monoclinic ordered Sn0.2Ge0.8Se0.2Te0.8 (Cm, monoclinic), Bi substitutional on Te (site 1 of 4), substituted fraction x = 1/12
functional: PBEsol
remark: doubtful
c lattice constant: 17.52 Å

cubic Cs2TiCl6(111) surface (Fm-3m, cubic), film thickness 17.6 Å
functional: HSE06
calculated direct gap Eg,dir: 3.708 eV